Computed values

1. tetragonal Al$_{2}$GeS (I$\bar{4}$2d), gap: HSE06, wavelength: 589, thickness: 500: r²SCAN calculated Kane energy at the minimum direct band gap 0.00 eV
2. tetragonal LiInO$_{2}$: r²SCAN calculated Kane energy at the minimum direct band gap 3.90 eV
3. orthorhombic SrV$_{2}$O$_{5}$ (Pmmn): r²SCAN+U calculated Kane energy at the minimum direct band gap 0.00 eV, calculated optical absorption edge minus bandgap 0.09 eV, birefringence at 589 nm 0.284, refractive index n (λ = 589 nm) 2.30
4. orthorhombic MgAl$_{2}$GeN$_{4}$ (Pmn2$_{1}$), gap: HSE06, wavelength: 589, thickness: 500: r²SCAN calculated Kane energy at the minimum direct band gap 4.19 eV
5. Sb2Te2S (R-3m): r²SCAN+rVV10 calculated Kane energy at the minimum direct band gap 1.09 eV
6. cubic La$_{3}$YO$_{6}$ (Ia$\bar{3}$), gap: HSE06, wavelength: 589, thickness: 500: r²SCAN calculated Kane energy at the minimum direct band gap 0.42 eV
7. stannite Cu2GeS4Zn, gap: HSE06, wavelength: 589, thickness: 500: r²SCAN calculated Kane energy at the minimum direct band gap 1.91 eV
8. BaCaSi (Pnma): r²SCAN calculated Kane energy at the minimum direct band gap 0.82 eV